DFT results

r²SCAN with HSE06 band edges run on NbAu2/4H-SiC (0001) Schottky contact (remark: this method failed its lab check) finished: Schottky barrier height for electrons = 1.60 eV, Schottky barrier height for holes = 1.54 eV